gas-phase ion-pair formation e⁻ + IrCp(SMe2) → Ir(SMe2)⁺ + Cp⁻ + e⁻ by ωB97M-V//ωB97X-D3(BJ) (remark: not checked against measurements; a ground state's spin is unsure) => thermochemical threshold energy at 0 K 8.34 eV
C (Fd-3m), Hf on C's site by DFT-r2SCAN => Bader charge of the Hf atom (defect charge +1) 1.88 e, Bader charge of the Hf atom (defect charge 0) 1.80 e, Bader charge of the Hf atom (defect charge -1) 1.59 e
amorphous HfO<sub>2</sub> surface with an OH density of 6.7 nm⁻², HfI4 adsorbed on a full inhibitor layer of acetylacetone (enol) (bound by Hacac + OH* → C5H7O2* + H2O; 3.3 per nm²), less one molecule per cell,, 1.19 nm² cell by transition-state theory on HSE06-D3(BJ)//r2SCAN+rVV10 (remark: not checked against measurements; one patch of a glass that a learned potential made; with estimated vibrations) => Arrhenius activation energy of molecular desorption (250 °C) 2.12 eV, log10 of the rate constant of molecular desorption in s⁻¹ (150 °C) -6.8, log10 of the rate constant of molecular desorption in s⁻¹ (250 °C) -1.9, log10 of the rate constant of molecular desorption in s⁻¹ (350 °C) 1.3
uncovered (0001) face of ruthenium, C atom (in C9H10O3Ru; bonded to O, and to 3 Ru of the surface) of reacted tricarbonyl(2,3-dimethylbutadiene)ruthenium (split into C8H10O2Ru (on Ru) and CO (on Ru)), coverage 0.99 per nm² by r2SCAN ΔSCF on r2SCAN+rVV10 geometries (remark: not checked against measurements; other products may be lower) => core-level C 1s binding-energy shift (relative to C bonded to O and Ru in gaseous Ru(dmbd)(CO)3, after adding the adsorbate-free surface's work function) -3.16 eV, initial-state part of the C 1s shift (relative to C bonded to O and Ru in gaseous Ru(dmbd)(CO)3, after adding the adsorbate-free surface's work function) 0.11 eV, final-state (screening) part of the C 1s shift (relative to C bonded to O and Ru in gaseous Ru(dmbd)(CO)3, after adding the adsorbate-free surface's work function) -3.27 eV
an N vacancy near the interface of pseudomorphic Al0.5Ga0.5N on GaN(0001), 6.2 Å into the GaN from interface 2, the N face, (000-1), of GaN against Al0.5Ga0.5N, at a site bonded to 4 Ga by DFT-r2SCAN (remark: one site in one model; shallow levels aren't counted) => stable charge across the gap of GaN 1 e
the gas-phase reaction Si(OCH3)3(CH2CH2CH3) + B(OH)(OSiH3)2 → Si(OCH3)2(CH2CH2CH3)(OB(OSiH3)2) + CH3OH, second reactant: a molecular model of boron's hydroxyl; surface modeled: silica by r2SCAN-D4//ωB97X-D3(BJ) (remark: not checked against measurements) => reaction enthalpy at 298 K -9.7 kJ/mol
atomic Cl adsorbed on Si-terminated PtSi(011) (axes b < a < c) by rev-vdW-DF2 => shortest bond from adsorbate Cl to surface Si 2.07 Å
the reaction HCOOH* → HCOO* + H* on Mo(110) precovered with 2.3 (Cp) per nm², 1.75 nm² cell by rev-vdW-DF2 (remark: this method missed its lab check on clean surfaces' barriers; the clean surface's cell may differ in width) => energy of the transition state less that on the clean surface, both relative to the gas -0.07 eV